Ba2Si (#225), (111) slab, slab thickness = 13.9 Å; DFT (PBEsol); calculated band gap 0.19 eV
Ni2B (#140); vdW-DF2; calculated band gap 0.00 eV; vs observed: band gap 0 eV (metallic, no gap)
ordered CdS0.5Se0.5 (#156); DFT (PBEsol); calculated band gap 0.66 eV
CuAu-I Al0.5Ga0.5As; DFT (r2SCAN); calculated band gap 1.47 eV
Ta2O5 (#59), (010) slab, slab thickness = 6.5 Å; DFT (PBEsol); calculated band gap 1.88 eV; vs observed: Ta2O5 (phase not stated): band gap 4.0 eV (n-type)
ordered Cs1.5K0.5Ag2TiTe4 (#38); hybrid DFT (HSE06); calculated band gap 1.58 eV
ordered Ga0.8Al0.2Sb (#160), (11-20) slab, slab thickness = 8.8 Å; DFT (PBE); calculated band gap 0.61 eV; vs observed: Ga0.8Al0.2Sb (alloy, F-43m): band gap 0.94 eV (300 K, cast ingot, p-type 8.6e17 to 2.8e18 cm-3, optical)
AgAu (#166), (11-20) slab, slab thickness = 7.3 Å; PW91; calculated band gap 0.00 eV